First-principles data

Compound; Space group; System; Method; Remark; Result
zinc-blende ZnS; F-43m; interstitial F, in the lowest form on its migration path; GGA-PBEsol; not checked against measurements; "relaxation volume in charge state -1 with the Fermi level at the valence band maximum 6.6 Å3; relaxation volume in charge state -1 with the Fermi level at the conduction band minimum -2.1 Å3"
(101̄0) LaCl₃; -; reaction La* + 3 Cl* + 3 Hhfac(g) → La vacancy + La(hfac)3(g) + 3 HCl(g) at a top La atom (originally bonded to 8 Cl), A = 1.96 nm² per surface cell; r2SCAN+rVV10; this method missed its lab check on which materials etch; energy of the overall reaction per atom removed 3.60 eV
W(CH₃)₂(ads) → W(CH₃)(ads) + CH₃(ads) on W(110); -; -; r2SCAN+rVV10//rev-vdW-DF2; the same calculation in rev-vdW-DF2 missed its lab check; reaction barrier measured from the adsorbed reactant 0.78 eV
the gas-phase dissociation C2H3F → CHF + CH2; -; parent molecule: fluoroethylene; B2GP-PLYP-D3(BJ)//ωB97X-D3(BJ); not checked against measurements; bond dissociation energy (BDE) at 0 K 6.96 eV
freestanding ZrO₂ membrane with (1̄11) faces and 5 cation layers, derived from the monoclinic P21/c polymorph; -; 1 HCl adsorbed on each surface per 44 Å² cell; PBEsol on r2SCAN+rVV10 geometries; "not checked against measurements; sensitive to the arrangement of H"; absolute electrostatic potential energy difference between the vacuum regions on either side of the slab 0.00 eV
aqueous complexation reaction [ZnF(H₂O)₅]⁺ + F⁻ = [ZnF₂(H₂O)₄]⁰ + H₂O; -; -; r2SCAN-D4/SMD//B3LYP-D4 with no outer waters; "the same calculation in ωB97M-V/SMD missed its lab check; the method's mean absolute error on like measurements is 8.8 log units"; log K for binding at 25 °C 12.4
a-InGaZnO₄ at a low density of 4.75 g/cm³; -; "O atom (bonded to 1 In, 2 Ga and 1 Zn; to 1 In and 2 Ga without the defect; 2.77 Å from the defect) at an O vacancy holding two H (charge +2; as one H on metal and a hydroxyl; the missing O was bonded to 2 In, 1 Ga and 1 Zn; nearest metals Zn at 2.0 Å, Ga at 2.1 Å, In at 2.6 Å, In at 2.7 Å and Ga at 3.3 Å)"; r²SCAN; "such values missed their lab check; a learned potential made the glass"; "C_Q (e²qQ/h) of ¹⁷O 3.33 MHz; asymmetry ηQ of the quadrupole coupling tensor 0.48"
bare Pt(111); -; one impact of a neutral 6.8 eV Xe atom, incident at 30° from the normal, on a line that passes 1.91 Å from Pt at the top and 0.58 Å from Pt at the top, slab at 0 K, depths below the host's highest atom, negative above it; r2SCAN molecular dynamics; one trajectory, not a mean; "nearest-neighbor distance dNN of the projectile at 1.3 fs 4.43 Å; nearest-neighbor distance dNN of the projectile at 24 fs 3.79 Å; nearest-neighbor distance dNN of the projectile at 44.4 fs 3.24 Å; nearest-neighbor distance dNN of the projectile at 64.9 fs 2.74 Å; nearest-neighbor distance dNN of the projectile at 86.6 fs 2.35 Å; nearest-neighbor distance dNN of the projectile at 119.7 fs 2.17 Å"
surface decomposition of Si₃H₈* to SiH₃SiH₂SiH₂* + H* on the Si termination of tetragonal-phase WSi₂(112); -; -; harmonic transition-state theory on optB88-vdW//rev-vdW-DF2; the same calculation in rev-vdW-DF2 missed its lab check on barriers; "log10 of the forward rate constant in s⁻¹ at 200 °C 8.6; log10 of the forward rate constant in s⁻¹ at 300 °C 9.1; log10 of the forward rate constant in s⁻¹ at 400 °C 9.5; log10(k_rev/s⁻¹) at 300 °C, per site at unit coverages -0.7; log10 of the reaction probability per incident gas molecule at 300 °C -2.1"
Cu(111) clean surface; -; reaction InMe3 → InMe2* + Me* (dissociative adsorption), lateral cell area of 0.88 nm²; RPBE//r2SCAN+rVV10; not checked against measurements; "adsorption energy before reaction (negative if bound) 0.37 eV; product energy referenced to the separated reactants -0.09 eV"
amorphous Si3N4 with 4.3 NH2 and 4.3 NH per nm²; -; reaction NH2* + BuSH → SBu* + NH3 (BuSH = butanethiol), 1.16 nm² cell; r2SCAN+rVV10; "its edge-sharing tetrahedra may be unusually reactive; one patch of a glass that a learned potential made; the slab has a lower form"; length of the Si-S bond created by the reaction, measured in the product 2.16 Å
SiBr2I2 adsorbed on Si-terminated NbSi2(10-12); -; -; r2SCAN+rVV10//rev-vdW-DF2; the same calculation in rev-vdW-DF2 missed its lab check on binding energies; "Gibbs free energy change on adsorption (harmonic) at 200 °C and 10 Pa 0.62 eV; Gibbs free energy change on adsorption (harmonic) at 300 °C and 10 Pa 0.89 eV; Gibbs free energy change on adsorption (harmonic) at 400 °C and 10 Pa 1.16 eV"